According to r2SCAN, the calcium lanthanum germanide CaLaGe2 in Amm2 has a bulk modulus B0 of 60 GPa.
At the r2SCAN level, Fe10AlB3 in Fm-3m shows a bulk modulus B0 of 187 GPa.
According to r2SCAN, Sr4HfO6 in R-3c has a bulk modulus B0 of 97 GPa.
According to r2SCAN, manganocolumbite (manganese(II) niobate) has a bulk modulus B0 of 147 GPa.
According to r2SCAN, Pd2Sn3 in P63/mmc has a bulk modulus B0 of 100 GPa.
At the r2SCAN level, CaYRh4 in F-43m shows a bulk modulus B0 of 153 GPa.
According to r2SCAN+U, the sodium manganese vanadium oxide NaMnVO4 in Pnma has a bulk modulus B0 of 86 GPa.
At the PBEsol level, YRhGa in Pnma shows a bulk modulus B0 of 121 GPa.
At the r2SCAN level, K3BS3 in P21/c shows a bulk modulus B0 of 16 GPa.
According to r2SCAN, intermetallic LaIn5 in Immm has a bulk modulus B0 of 51 GPa.
According to r2SCAN, Mo3NiB3 in Cmcm has a bulk modulus B0 of 319 GPa.
At the r2SCAN+U level, strontium nickel molybdate in I4/m shows a bulk modulus B0 of 152 GPa.
According to r2SCAN+rVV10, CdZnSi2As4 in I-4 has a bulk modulus B0 of 75 GPa.
At the r2SCAN level, the nickel manganese sulfide NiMn2S4 in Imma shows a bulk modulus B0 of 81 GPa.
At the r2SCAN level, the yttrium hafnium nitride Y3HfN4 in Cmmm shows a bulk modulus B0 of 196 GPa.
At the PBEsol level, intermetallic Lu6Ni2Sn in Immm shows a bulk modulus B0 of 71 GPa.
According to r2SCAN, intermetallic Ti7Ni3 in P4/mmm has a bulk modulus B0 of 145 GPa.
According to r2SCAN, CaNi2SiAs in I4mm has a bulk modulus B0 of 109 GPa.
According to r2SCAN, intermetallic TaCoNi2 in Pmmn has a bulk modulus B0 of 231 GPa.
According to r2SCAN, V2AlC MAX phase in P63/mmc has a bulk modulus B0 of 186 GPa. As measured, it has a bulk modulus of 201 GPa (MAX phase).
At the r2SCAN level, Zn2GeSiAs4 in I-4 shows a bulk modulus B0 of 73 GPa.
At the r2SCAN+rVV10 level, henmilite (Ca2Cu[B(OH)4]2(OH)4) in P-1 shows a bulk modulus B0 of 48 GPa.
At the r2SCAN level, the zinc manganese sulfide Zn4MnS5 in P3m1 shows a bulk modulus B0 of 74 GPa.
According to r2SCAN, intermetallic VFeCo4Ga2 in R-3m has a bulk modulus B0 of 196 GPa.
According to r2SCAN, PbGa4O7 in Pmn21 has a bulk modulus B0 of 39 GPa.
According to r2SCAN, Ta3MnB3 in Cmcm has a bulk modulus B0 of 275 GPa.
At the r2SCAN+U+rVV10 level, the copper manganese oxide CuMn2O5 in C2/c shows a bulk modulus B0 of 200 GPa.
According to r2SCAN+rVV10, ScAlTe3 in Cmc21 has a bulk modulus B0 of 28 GPa.
At the r2SCAN+rVV10 level, ScBr2Cl in C2/m shows a bulk modulus B0 of 15 GPa.
At the r2SCAN level, defect chalcopyrite magnesium gallium selenide shows a bulk modulus B0 of 38 GPa.
At the r2SCAN level, the holmium ruthenium germanide Ho2Ru3Ge5 in Ibam shows a bulk modulus B0 of 151 GPa.
At the r2SCAN level, Zr3ZnS in Cmcm shows a bulk modulus B0 of 121 GPa.